Al_Co at the Σ3 (112)[1-10] STGB in fluorite-structured CoSi2, one solute atom per 1.04 nm² by r²SCAN (remark: not checked against measurements) -> lowest segregation energy, referenced to a substitutional site in bulk CoSi2 (negative values favour segregation) -0.59 eV